Within PBEsol+DMFT, a neutral Mo vacancy (Vac_{Mo}) in cubic CoMoV2 (space group Fm-3m, no. 225) (32 atoms per supercell) is found to have a largest lasting magnetic moment of any d shell in the paramagnetic regime of 0.539 μ_B and a largest instantaneous d-shell magnetic moment of 1.929 μ_B.
Within MS0, tetragonal MgSrBa2 (space group P4/mmm, no. 123) (remark: doubtful: it includes the strain energy of another functional's geometry) is found to have an E_form of -0.03 eV atom⁻¹.
Within HISS, tetragonal AgSb3Te4 (space group I4/mmm, no. 139) is found to have an electronic density of states near the Fermi level (within about 0.4 eV) of 0.357 states/eV per atom.
A (100)-oriented surface of monoclinic Zr5HfN5 (space group C2/m, no. 12) (slab thickness = 4.8 Å) was studied in r²SCAN+SOC, where its surface energy per unit area equals 2.98 J/m2.
A Ge-for-Ga substitution (Ge_{Ga}) in GaTi2N MAX phase (1 of 8 replaced) was studied in HSE06, where its electronic density of states near the Fermi level (within about 0.4 eV) equals 0.315 states/eV per atom.
A neutral C vacancy (V_{C}) (site 2 of 2) in rhombohedral Zr8C4N3O (space group R-3m, no. 166) (32 atoms per supercell) was studied in r2SCAN, where its electronic density of states near the Fermi level (within about 0.4 eV) equals 0.279 states/eV per atom.
Within WC, the (11-20) surface of Ga5PAs3Sb (space group R3m) (6.1 Å film) is found to have an ionisation energy of 5.00 eV.
SrPbAl2O6 (space group Fm-3m) was studied in rSCAN, where its E_form equals -2.51 eV atom⁻¹.
Within PET-MAD-S 1.6 (machine-learned potential), TiTa2W4 (space group C2/m) is found to have a min. optical phonon freq. at Γ (imag. as negative) of 94.92 cm^-1.
Within vdW-DF2, orthorhombic W2TaHfSi2 (space group Fmm2, no. 42) (remark: doubtful: it includes the strain energy of another functional's geometry) is found to have an E_form of -0.09 eV atom⁻¹.
A (110)-oriented surface of monoclinic Al3Ag4 (space group C2/m, no. 12) (slab thickness = 8.3 Å) was studied in PBEsol (remark: doubtful), where its electronic density of states near the Fermi level (within about 0.2 eV) equals 0.288 states/eV per atom.
A Pt-for-Co substitution (Pt_{Co}) in tetragonal RuCoSrGe2 (space group I-4m2, no. 119) (1 of 5 replaced) was studied in r2SCAN, where its electronic density of states near the Fermi level (within about 0.4 eV) equals 0.446 states/eV per atom.
HgPb2Br4 (space group C2/m) was studied in PET-MAD-S 1.6 (machine-learned potential), where its E_form equals -0.96 eV atom⁻¹.
Within r²SCAN+SOC, a Rh-for-Mo substitution (Rh_{Mo}) in orthorhombic molybdenum diphosphide (space group Cmc21, no. 36) (1 of 12 replaced) (remark: doubtful: it includes the strain energy of another functional's geometry) is found to have a substitution energy E_sub of 1.11 eV.
Hf substituting for Au in purple plague (AuAl2) (space group Fm-3m) (25% Hf) was studied in AM05 (remark: doubtful: the k-mesh, or the interpolation on it, may be too coarse), where its electronic density of states near the Fermi level (within about 0.4 eV) equals 0.400 states/eV per atom.
The (110) surface of In5S7 (space group C2/m) (7.2 Å film) was studied in MS-B86bl, where its ionisation energy equals 5.00 eV.
Within r²SCAN+D3(BJ)-ATM, a (101)-oriented surface of scheelite lutetium orthovanadate (slab thickness = 13.5 Å) is found to have an E_vac − E_CBM of 3.10 eV.
Within HSE06, trigonal Al4In2P3As3 (space group P3m1, no. 156) is found to have a theoretical widest DOS gap near the Fermi level EF of 1.668 eV and a theoretical E_gap (HOMO-LUMO) of 1.668 eV.
Within LDA, a (11-20)-oriented surface of rhombohedral calcium hafnate (space group R-3, no. 148) (slab thickness = 8.3 Å) is found to have an E_vac − E_CBM of 2.66 eV.
A neutral Ga vacancy (V_{Ga}) in tetragonal GaPdLaN (space group P4/nmm, no. 129) (32-atom supercell, referenced to the pure elements) was studied in rev-vdW-DF2 (remark: doubtful: it includes the strain energy of another functional's geometry), where its ΔEf equals 1.96 eV.
Within r2SCAN, monoclinic V4Hg3ZnO14 (space group C2, no. 5) is found to have an E_form of -1.89 eV atom⁻¹.
A (100)-oriented surface of orthorhombic AlGa4PSb4 (space group Imm2, no. 44) (slab thickness = 6.4 Å) was studied in PBEsol (remark: doubtful), where its work function Φ equals 4.69 eV.
A two-dimensional crystal of hexagonal tungsten ditelluride (space group P-6m2, no. 187) (2 layers thick) was studied in r2SCAN, where its ionisation energy equals 4.79 eV.
Within r2SCAN, a (100) film of Ba2SrS3 (about 11 Å thick ({110} on the underlying cubic axes), with Ra for the outermost Ba) is found to have a theoretical minimum direct band gap of 2.143 eV.
Within SevenNet-0 (machine-learned potential), wolframite indium tantalate is found to have an E_form of -2.39 eV atom⁻¹.
Fe2Co3Pt4 (space group C2/m) was studied in PBEsol, where its E_form equals -0.11 eV atom⁻¹.
A (110)-oriented surface of monoclinic Ti2In2O7 (space group C2/m, no. 12) (slab thickness = 15.6 Å) was studied in r2SCAN, where its ionisation energy equals 7.38 eV.
Within LDA, a neutral Rh-on-Hf antisite in Hf3Rh3Ni2B (space group P-62m) (27-atom cell) is found to have an electronic density of states near the Fermi level (within about 0.4 eV) of 0.478 states/eV per atom.
Within TASK, In substituting for V in VS (space group P-6m2) (1 in 18) is found to have an electronic density of states near the Fermi level (within about 0.4 eV) of 0.691 states/eV per atom.
Within r2SCAN, a (010)-oriented surface of orthorhombic RuTiSi (space group Pnma, no. 62) (slab thickness = 7.9 Å) is found to have a surface energy per unit area of 2.64 J/m2.
A S-for-Br substitution (S_{Br}) (next to 2 In and 4 K) in tetragonal InK4Br5 (space group I4/m, no. 87) (1 of 20 replaced) was studied in r2SCAN, where its cell spin magnetic moment equals 1 μ_B and its max. atomic spin moment ms equals 0.210 μ_B.
A neutral Ge vacancy (V_{Ge}) (site 2 of 7) in monoclinic Sn2Ge7C3 (space group Cm, no. 8) (48 atoms per supercell) was studied in HSE06, where its electronic density of states near the Fermi level (within about 0.4 eV) equals 0.131 states/eV per atom.